We ran DFT (PBEsol) on Ag diffusion along the Σ5 (310)[001] symmetric tilt grain boundary in fcc Rh (remark: the same calculation in r2SCAN missed its lab check; may depend on the cell's width) and found that its activation energy Q for diffusion parallel to [001], incl. any defect formation is 2.10 eV, its activation energy Q for diffusion parallel to [1-30], incl. any defect formation is 2.26 eV, its activation energy difference relative to bulk diffusion, along the easiest direction is -1.72 eV and its activation energy of the triple product sδD_gb minus that of bulk diffusion (easiest direction) is -2.44 eV.
We ran DFT (r2SCAN) on interstitial Pb in a-SiN:H with 20 at.% H (charge +3, Fermi level at mid-gap, mean over cells' lowest sites) (remark: not checked against measurements; the glass is a bond-switching model; charge or spin leaves the guest in some cells; the guest binds to a flaw of the glass in some cells) and found that its incorporation energy with respect to bulk Pb is 4.97 eV and its solution energy referenced to the isolated Pb atom is 2.16 eV.
When CH3CH(CH3)NC(C)NCH(CH3)CH3 adsorbed on CoSi2(110) exposing both Co and Si atoms is calculated with rev-vdW-DF2, the smallest bond length between C of the adsorbate and Si of the surface is 1.84 Å, the smallest bond length between C of the adsorbate and Co of the surface is 1.90 Å, the smallest bond length between N of the adsorbate and Si of the surface is 1.89 Å, the smallest bond length between N of the adsorbate and Co of the surface is 2.08 Å, the longest C-C bond length in the adsorbate is 1.53 Å and the maximum C-N bond length within the adsorbate is 1.52 Å.
When N on O's site next to N on O's site in Si2N2O (space group Cmc21) (charge -1, spin 1/2, about Cs symmetry, nucleus: Si with 1 O at 1.62 Å and 3 N at 1.72 to 1.73 Å, 3.14 Å from the atom with the most spin, mean of 2 alike) is calculated with r²SCAN on HSE06 geometries (remark: this charge is never the stable one), the Voronoi spin population of the atom is 0.000 electrons.
We ran hybrid DFT (HSE06) on a nearest-neighbor v_O–Y_Hf pair in monoclinic HfO2 (on the O site with 3 Hf neighbours at a mean 2.08 Å, net spin 0 μB at charge +1 and 1 μB at charge 0, in a metastable form at charge 0) (remark: such barriers missed their lab check, and real ones can be far lower) and found that its Marcus-theory energy barrier to electron capture, initial charge +1 is 0.05 eV.
When Pt_Ga in beta-Ga2O3 (space group C2/m, no. 12) (charge 0, spin 1/2, on the Ga site with 6 O at a mean 2.00 Å, about C1 symmetry, nucleus: Ga with 6 O at 1.93 to 2.13 Å, 3.13 Å from the atom with the most spin) is calculated with hybrid DFT (HSE06) (remark: the isotropic part lacks core polarization), the gallium-69 hyperfine parameter along the principal axis of weakest coupling is -16.3 MHz, the middle principal value of A(⁶⁹Ga) by magnitude is -16.8 MHz and the principal value of A(⁶⁹Ga) with the greatest magnitude is -17.1 MHz.
When a nearest-neighbor Sc_Zr–Nb_Zr pair in monoclinic ZrO2 (space group P2_1/c, no. 14) (charge +1, spin 1/2, about C1 symmetry, nucleus: O with 3 Zr at 2.06 to 2.23 Å, 2.61 Å from the atom with the most spin) is calculated with hybrid DFT (HSE06) (remark: a lower, rearranged state exists), the oxygen-17 hyperfine interaction tensor eigenvalue closest to zero is -2.26 MHz, the intermediate-magnitude principal value of the ¹⁷O hyperfine tensor is -2.81 MHz, the ¹⁷O principal hyperfine coupling constant (largest in magnitude) is -44.0 MHz and the core-polarisation term of the isotropic ¹⁷O HFCC is 11.7 MHz.
When S_i in TaSi2 (space group P6_222, no. 180) (most stable site, S takes a site of Si and pushes that atom out, S next to 3 Si and 4 Ta, host Si displaced off the lattice sites, S taken from S2 gas) is calculated with DFT (r2SCAN) (remark: not checked against measurements), the solution energy without ZPE correction is 4.62 eV and the solution energy E_sol including zero-point energy is 4.66 eV.